Task: estimate the WC result for Sb3AsO4F4 (P1) (remark: doubtful: it includes the strain energy of another functional's geometry).
Answer: energy of mixing from AsOF and SbOF in the P21 structure 24.02 meV/atom